Computed values

Within DD-PBE0, N on O's site in amorphous Ga-Zn oxide (Ga:Zn = 5:1) (at an O site originally bonded to Ga at 1.80 Å, Ga at 1.83 Å, Zn at 2.03 Å, Fermi level at the conduction band minimum, against ½N2 and ½O2) (remark: a learned potential made the glass; not checked against measurements, and a related check on crystals missed; a single hole may be bound too weakly; one site in one model) is found to have a formation energy at charge 0 of 4.93 eV.

self-localized holes in the peroxide configuration (q = +2) in an amorphous In-Zn-O network with 1 In to every 3 Zn (on atoms within a few Å of an O site at the top of the valence band, originally bonded to Zn at 1.96 Å, Zn at 2.03 Å, In at 2.17 Å, In at 2.18 Å, Fermi level at the conduction band minimum, against the perfect film) was studied in DD-PBE0 (remark: a learned potential made the glass; not checked against measurements, and a related check on crystals missed; one site in one model), where its formation energy at charge +2 equals 3.13 eV.

Ti(C2H5)(CH3)Cl2 adsorbed on Al-terminated γ-TiAl(110) was studied in optB88-vdW//rev-vdW-DF2 (remark: the same calculation in rev-vdW-DF2 missed its lab check), where its formation energy taking Ti(s), CH4(g), HCl(g) and H2(g) as the reference states equals -2.80 eV.

Within HSE06 (relaxed in HSE06), substitutional Cl at the O site in a-InGaZnO with In:Ga:Zn = 2:1:1 (O site, pre-defect bonds 1.99/2.02 Å to Zn and 2.15/2.17 Å to In, E_F = E_C, vs. ½Cl2 and ½O2) (remark: a learned potential made the glass; not checked against measurements; one site in one model) is found to have a formation energy at charge +1 of 1.89 eV.

the Ru(CH3C(CH)C(CH2)CH3) moiety bound to the (10-11) face of elemental ruthenium was studied in rev-vdW-DF2 (remark: this method missed its lab check), where its formation energy referenced to solid Ru and gas-phase CH4 and H2 equals 4.40 eV.

Within HISS, N on O's site in amorphous In-Ga-Zn oxide (In:Ga:Zn = 3:1:2) (at an O site originally bonded to Ga at 1.88 Å, Zn at 2.01 Å, In at 2.10 Å, In at 2.16 Å, Fermi level at the conduction band minimum, against ½N2 and ½O2) (remark: a learned potential made the glass; not checked against measurements, and a related check on crystals missed; one site in one model; may include the glass's own relaxation) is found to have a formation energy at charge +1 of 4.75 eV and a formation energy at charge -1 of 3.31 eV.

Within r2SCAN+rVV10//rev-vdW-DF2, MoHCp adsorbed on Si-terminated tetragonal MoSi2(112) (remark: the same calculation in rev-vdW-DF2 missed its lab check) is found to have a formation energy referenced to solid Mo and gas-phase CH4 and H2 of 4.11 eV.

Within r²SCAN, N_O in low-density a-InGaZnO4 (5.53 g/cm³) (at an O site originally bonded to Zn at 2.07 Å, In at 2.09 Å, In at 2.15 Å, Zn at 2.17 Å, Fermi level at the conduction band minimum, against ½N2 and ½O2) (remark: a learned potential made the glass; not checked against measurements, and a related check on crystals missed; a single hole may be bound too weakly; one site in one model) is found to have a formation energy at charge 0 of 4.41 eV.